DFT results

| Formula | Space group | System | Method | Remark | Result |
|---|---|---|---|---|---|
| cubic Y2O3 | Ia-3 | Sc on Y's site, charge +1, spin 1/2, on the Y site with 6 O at a mean 2.28 Å, about C1 symmetry, nucleus: O with 1 Sc at 2.29 Å and 3 Y at 2.34 to 2.64 Å, with the most spin | hybrid DFT (HSE06) | - | p-orbital spin population in the atom's PAW sphere 0.629 electrons |
| BN | F-43m | As migration by the interstitial mechanism, path: the lowest for long-range travel, charge -1 | DFT (r2SCAN) | a rival form or path lies close; not checked against measurements | diffusion barrier at -1.5% volume change under isotropic (hydrostatic) strain 6.715 eV; diffusion barrier at +1.5% volume change under isotropic (hydrostatic) strain 6.703 eV; Em at -2% biaxial (001) in-plane strain, most favourable orientation 6.770 eV; Em at +2% biaxial (001) in-plane strain, most favourable orientation 6.564 eV; migration energy at -1% strain under uniaxial stress along [110], most favorable orientation 6.693 eV; migration energy at +1% strain under uniaxial stress along [110], most favorable orientation 6.653 eV |
| reaction Ti(CH3)Cl3(g) + 7/2 SiH3CH3(g) → TiSi2(s) + 3/2 SiCl2(g) + 3 H2(g) + 9/2 CH4(g) | - | - | ωB97M(2) with measured sublimation enthalpies and rev-vdW-DF2's formation energy of the solid | the same calculation in ωB97M-V missed its lab check | ΔrH(298 K) -0.39 eV |
| Al(N(CH3)2)2(CH3) adsorbed on Al-terminated D023-ZrAl3(110) | - | - | detailed balance with unit sticking on RPBE//rev-vdW-DF2 | the same calculation in rev-vdW-DF2 missed its lab check on binding energies | log10 of the desorption rate constant in s⁻¹ at 200 °C 7.4; log10 of the desorption rate constant in s⁻¹ at 300 °C 9.6; log10 of the desorption rate constant in s⁻¹ at 400 °C 11.2 |
| W2C | P-31m | Re migration by the interstitial mechanism | DFT (r2SCAN) | - | net atomic charge of Re from Bader analysis, lowest-energy state 0.17 e; magnetic moment of the rhenium atom in the minimum-energy configuration 0 Bohr magnetons; relaxation volume Ω_rel of the lowest-energy state 16.1 Å³; minimum Re-C distance in the ground state 2.14 Å; minimum Re-W distance in the ground state 2.38 Å |
| ZnTe | F-43m | Cl on Te's site next to P on Te's site, charge 0, Cs symmetry, local vibrational mode: the 2nd highest of 9 | RPBE at r2SCAN's lattice | - | harmonic vibrational frequency (64-site supercell, single k-point) 346 cm^-1 |
| 2H-MoS2 (P63/mmc) substitutionally doped with hafnium to 7.7×10²⁰ cm⁻³ (4.17% of the molybdenum sites) | - | non-SOC calculation, bulk layered phase, ordered array of charge-neutral dopants, undoped lattice constants from r2SCAN+rVV10 | r2SCAN on r2SCAN+rVV10 geometries | not checked against measurements; its carriers just fill a band of the ordered array, and might be free in a random alloy | undoped-host energy of the K conduction-band valley measured from the conduction band minimum 0.064 eV; shift on doping of the K conduction valley relative to the conduction band minimum 0.021 eV |
| reaction Ir(C2H4)2(acac)* → Ir(C2H4)2* + acac* on Ir(111) precovered with 7.4 Si per nm² | - | 1.61 nm² cell, acac: acetylacetonate | RPBE//rev-vdW-DF2 | - | Ea from the adsorbed reactant 0.46 eV; ETS − E(gas-phase reactant) -0.70 eV |